Calculated properties

At the transition-state theory on rev-vdW-DF2//r2SCAN+rVV10 (no better than guessing on published processes) level, the initial uptake of SiH3Cl with no inhibitor on Ge(100)-(2×1), with one H on each dimer atom versus amorphous SiO2 with 4.1 OH per nm² (precursor at 10 Pa) (remark: this method missed its lab check on sticking probabilities; first steps on ideal surfaces, not a film's selectivity; one patch of a glass that a learned potential made; the slab has a lower form; this approach missed its lab check on selectivity) shows a log₁₀[r_uptake(H-terminated Ge)/r_uptake(SiO2)] at 400 °C of -4.1, a log₁₀[r_uptake(H-terminated Ge)/r_uptake(SiO2)] at 500 °C of -3.4 and a log₁₀[r_uptake(H-terminated Ge)/r_uptake(SiO2)] at 600 °C of -2.8.